According to r2SCAN, a (041)-oriented surface of ZrPdGa₂ (space group Cmcm) has an E_vac − E_F of 4.15 eV.
At the r2SCAN level, a (001)-oriented surface of Zr₂Sb₂H (space group P-4m2) shows an E_vac − E_F of 4.53 eV.
At the r2SCAN level, the (201) surface of Hf2Be2In (space group P4/mbm) shows an E_vac − E_F of 4.20 eV.
According to r2SCAN, a (010)-oriented surface of Na₃Li (space group Immm) has an E_vac − E_F of 2.86 eV.